DFT results

Task: estimate the r2SCAN+rVV10 result for a Si atom (in H7HfIN3Si; bonded to 2 H, N and I) of the adsorbed product of the step Hf-N-H* + SiH2I2 → Hf-N-SiH2I* + HI (earlier: HfCl4 binds at N-H and loses Cl as HCl, then NH3 replaces the grafted group's Cl with NH2, releasing HCl (three times)) on β-Si3N4(0001) termination carrying 6.0 NH2 + 6.0 NH per nm² (adsorbate coverage of 0.67 per nm²) (remark: the product may have lower forms).
Answer: length of the shortest silicon–hydrogen bond 1.47 Å, longest Si–H bond length 1.49 Å, interatomic distance between bonded Si and N atoms 1.68 Å, interatomic distance between bonded Si and I atoms 2.55 Å and perpendicular height above the outermost heavy atom of the adsorbate-free substrate 3.2 Å